Task: estimate the SCAN+rVV10 result for monoclinic BaPdO3 in No. 12.
Answer: computed E_gap 2.0 eV

Task: estimate the PBEsol result for orthorhombic NbRhAs2 in No. 62 (remark: without LO-TO splitting).
Answer: maximum zone-center phonon frequency (no LO-TO splitting) 275 cm⁻¹

Q: What does PBEsol+SOC give for Pt_Fe (site 4 of 4) in tetragonal Fe7Co5Ni2 in No. 123 (dopant: Pt, 14.3%)?
A: The density of states N(E) averaged over approximately E_F ± 0.4 eV is 0.921 states/eV per atom, the total magnetic moment per cell is 27.01 Bohr magnetons, the maximum local spin moment is 2.794 Bohr magnetons and the largest orbital moment magnitude on any atom is 0.071 Bohr magnetons.

Q: What does r2SCAN+SOC give for the (11-20) rhombohedral La2GaTe surface in No. 166 (film thickness 6.5 Å)?
A: The density of states N(E) averaged over approximately E_F ± 0.2 eV is 0.775 states/eV per atom.

Q: What does PBEsol give for neutral Vac_Se in a sheet of HfVS2Se2 (supercell size: 36 atoms)?
A: The density of states N(E) averaged over approximately E_F ± 0.4 eV is 0.427 states/eV per atom, the spin polarisation of the electronic states near the Fermi level is 45.04 %, the total magnetic moment per cell is 7.595 Bohr magnetons and the maximum local spin moment is 1.294 Bohr magnetons.

Task: estimate the LDA result for the (100) surface of V4W5 in I4/mmm (9.2 Å film).
Answer: net spin moment 0.3 μB per atom

Q: What does r2SCAN+D3(BJ) give for monoclinic SrPt4P6 in No. 15?
A: The computed maximum bandgap in the neighbourhood of the Fermi energy is 0.534 eV and the computed highest occupied to lowest unoccupied eigenvalue gap is 0.534 eV.

Task: estimate the PBEsol+SOC result for the (1 1 0) cubic Cr2FeAl surface in No. 216 (film thickness 4.0 Å) (remark: doubtful).
Answer: electron work function 4.7 eV

Q: What does PET-OMat-S (machine-learned potential) give for the (0 1 0) orthorhombic SrAg2InGa surface in No. 44 (film thickness 8.9 Å)?
A: The γ_surf is 0.6 J/m^2.

Task: estimate the r2SCAN result for the (10-10) surface of Ca2MgRh3 in P63/mmc (14.2 Å film).
Answer: γ_surf 1.3 J/m^2

Task: estimate the rVV10 result for monoclinic Sb2STe2 in No. 6 (remark: without LO-TO splitting).
Answer: maximum zone-center phonon frequency (no LO-TO splitting) 226 cm⁻¹

Q: What does r2SCAN give for P_Te in rhombohedral TiCu3Te3Se in No. 160 (1 in every 12 substituted)?
A: The unit-cell edge length a is 8.273 Å, the cell parameter along the c axis is 9.969 Å, the average distance from the dopant site to its 4 nearest neighbors is 2.302 Å and the ΔV_atom/V_atom is -1.851 %.